First-principles data

| Crystal | System | Method | Remark | Result |
|---|---|---|---|---|
| single Cl adatom on the Ag(111) surface | - | r2SCAN+rVV10 | this method missed its lab check on barriers | hopping barrier along the easiest diffusion direction 0.076 eV |
| H loss from cyclo[C(CH)CHCHCHCH]* to the surface, giving cyclo[C(C)CHCHCHCH]* + H*, on Ru(0001) | - | r2SCAN+rVV10//rev-vdW-DF2 | the same calculation in rev-vdW-DF2 missed its lab check | activation barrier relative to the adsorbed reactant 0.36 eV |
| HBr adsorbed on hydroxylated hexagonal La2O3(0001), with 10.0 OH per nm² | coverage 0.83 per nm², intact | r2SCAN+rVV10 | not checked against measurements; one of several forms of this termination; the surface is metastable, as it has a lower form; at best metastable, as a reacted form is lower in r2SCAN+rVV10 | binding energy to the surface (negative if bound) -0.34 eV |
| Co at the Σ11 (332)[1-10] symmetric tilt grain boundary in fcc Cu | substituting for Cu, 0.83 solute atoms per nm² | PBEsol | the solute's site lies off the boundary plane | Co solute magnetic moment 1.18 μB |